KNaO₅SmTa(100) slab in P4/nmm, tetragonal, 5.7 Å thick film / DFT (PBEsol) / work function: 3.64 eV
HfRhGe (hafnium rhodium germanide) in P6̄2m, hexagonal, (101̄0) slab, 5.7 Å thick film / HSE06 hybrid DFT / work function: 4.03 eV
W-Cr compound WCr₃, slab cut parallel to the (110) plane, thickness ≈ 8 Å, Mo substituted for the outermost Cr / HSE06 hybrid DFT / work function: 5.14 eV
Ba-Ni-Au compound Ba₆NiAu in P3̄1c, trigonal, (101̄0) slab, 13.3 Å thick film / DFT (PBEsol) / work function: 2.45 eV
ordered Hf₀.₅Ti₀.₅N(001) slab in I4₁/amd, tetragonal, 6.5 Å thick film / DFT (PBEsol) / work function: 2.50 eV
Nb-W-Mo compound NbW₂Mo in Fm3̄m, cubic, (110) slab, 11.2 Å thick film / DFT (PBEsol) / work function: 4.66 eV
Ni-Cu-Sn compound NiCuSn₂ in P3̄m1, trigonal, (112̄0) slab, 8.0 Å thick film / DFT (PBEsol) / work function: 4.61 eV
Heusler Pd₂SnTi(110) slab, 4.5 Å thick film / r2SCAN meta-GGA / work function: 4.25 eV